Relaxed structures from a DFT study of these cases:
- tricarbonyl(trimethylenemethane)ruthenium adsorbed on a full inhibitor layer of 1,3-diisopropylimidazol-2-ylidene (bound by IiPr + H* → C9H17N2*; 0.7 per nm²) on amorphous SiO2 with 4.1 OH per nm²
- the reaction O-H* + Ru(tmm)(CO)3 → O-Ru(CO)3(tmm·H)* (Ru(tmm)(CO)3 = tricarbonyl(trimethylenemethane)ruthenium) at a full inhibitor layer of 1,3-diisopropylimidazol-2-ylidene (bound by IiPr + H* → C9H17N2*; 0.7 per nm²) on amorphous SiO2 with 4.1 OH per nm²
- the reaction Ru(tmm)(CO)3 → Ru(tmm)(CO)2* + CO (Ru(tmm)(CO)3 = tricarbonyl(trimethylenemethane)ruthenium) at a full inhibitor layer of 1,3-diisopropylimidazol-2-ylidene (bound by IiPr + H* → C9H17N2*; 0.7 per nm²) on amorphous SiO2 with 4.1 OH per nm²

They can include metastable forms and reference structures, such as a clean host or a free molecule. Learned potentials proposed many of the starting structures, and made any amorphous part.

A slab (C15H34N2O62RuSi29), relaxed in r2SCAN+rVV10 with the first 34 atoms held:
143
Lattice="12.0481 0 0 -0.1842 12.0409 0 0 0 27.5" pbc="T T F"
H 6.495 8.504 6
H 1.397 2.37 6.221
H 5.891 4.253 6.189
H 11.44 11.547 6.235
O 0.269 11.591 6.618
O 0.771 2.226 6.933
O 8.161 3.645 7.092
H 10.633 4.226 7.212
Si 6.606 3.958 7.436
Si 6.571 8.685 7.449
Si 0.771 0.764 7.654
O 7.192 10.182 7.743
H 2.94 4.14 7.884
Si 9.444 3.98 8.027
O 5.941 2.668 8.148
O 7.549 7.546 8.092
O 5.076 8.57 8.086
O 2.237 0.405 8.21
O 6.488 5.182 8.481
O 9.145 0.083 8.704
O 11.695 0.874 8.784
O 9.067 5.368 8.81
O 3.884 10.753 8.875
O 9.703 2.679 8.951
Si 7.654 6.183 8.968
Si 7.948 10.878 9
Si 3.326 0.06 9.347
Si 10.2 1.178 9.301
Si 4.285 9.267 9.312
O 8.806 9.659 9.647
O 2.968 8.441 9.835
O 6.863 11.426 10.101
O 5.329 9.28 10.562
O 2.308 11.819 10.685
Si 3.018 4.296 9.331
O 3.02 5.891 9.473
O 4.47 1.164 9.661
Si 5.368 2.512 9.667
O 4.383 3.742 9.993
O 1.806 3.597 10.155
O 7.298 6.428 10.526
Si 2.849 7.025 10.578
O 6.532 2.618 10.801
O 10.362 1.093 10.899
Si 9.182 9.458 11.219
O 1.405 6.8 11.28
O 10.669 9.982 11.502
O 11.728 3.272 11.552
O 4.125 7.041 11.596
Si 1.29 3.317 11.666
O 8.991 7.942 11.705
Si 7.115 11.496 11.707
O 9.05 3.183 11.763
Si 10.451 2.357 11.917
Si 4.974 8.404 11.915
O 8.001 0.859 11.997
Si 7.624 2.427 11.99
Si 7.656 7.053 11.969
Si 1.992 0.293 12.128
O 8.159 10.343 12.11
O 1.96 1.929 12.224
O 0.308 11.813 12.326
O 6.409 7.981 12.506
O 1.672 4.583 12.643
Si 1.147 6.134 12.742
Si 11.441 10.577 12.785
O 5.877 11.381 12.75
O 4.002 9.274 12.871
O 7.919 5.976 13.122
O 11.688 6.192 13.319
O 0.319 9.352 13.295
O 2.724 11.62 13.269
O 10.717 1.812 13.405
O 7.126 2.726 13.492
H 4.461 3.472 13.605
H 4.255 5.228 13.635
O 1.963 7.155 13.733
O 10.408 11.201 13.886
Si 3.359 10.29 13.952
C 4.485 4.353 14.246
Si 1.166 8.457 14.349
Si 5.943 11.337 14.402
Si 10.304 0.667 14.469
H 5.504 4.437 14.631
H 7.971 10.405 14.625
Si 8.29 6.264 14.711
O 9.645 7.213 14.656
O 8.739 0.898 14.777
Si 11.137 6.632 14.821
Si 7.422 1.882 14.879
H 2.487 4.013 14.946
O 2.307 9.471 14.896
O 7.062 10.268 14.915
O 4.538 10.753 14.944
O 6.231 0.777 15.007
H 7.04 8.115 15.048
C 3.483 4.167 15.368
O 7.1 7.201 15.362
O 0.092 7.82 15.377
O 8.57 4.971 15.552
H 3.855 2.086 15.711
O 11.216 0.776 15.802
O 11.177 5.378 15.838
H 7.888 3.79 15.919
H 10.247 5.017 15.902
H 5.301 6.343 15.882
O 7.438 2.862 16.121
N 3.359 5.418 16.153
C 3.84 3.01 16.29
C 4.308 6.338 16.312
H 11.086 1.547 16.359
H 4.934 8.944 16.459
H 4.836 3.154 16.715
H 1.318 5.248 16.816
C 2.235 5.816 16.832
H 3.118 2.909 17.099
N 3.818 7.323 17.072
C 2.521 7.014 17.409
C 4.586 8.541 17.413
H 2.844 9.828 17.468
H 6.414 7.424 17.757
H 7.886 5.623 17.878
H 1.902 7.664 17.998
C 3.703 9.569 18.087
H 4.288 10.475 18.24
C 5.805 8.178 18.25
H 7.15 4.028 18.385
H 6.425 9.06 18.406
C 7.469 5.02 18.678
H 3.36 9.221 19.064
H 5.444 7.9 19.276
O 3.594 4.401 19.379
C 4.473 5.121 19.571
H 8.603 7.261 19.662
C 7.874 5.251 20.019
Ru 6.002 6.13 20.009
C 8.169 6.593 20.399
H 6.709 3.558 20.745
C 7.064 4.551 20.992
H 8.4 6.807 21.434
C 5.266 6.901 21.568
H 7.242 4.733 22.045
O 4.862 7.279 22.576
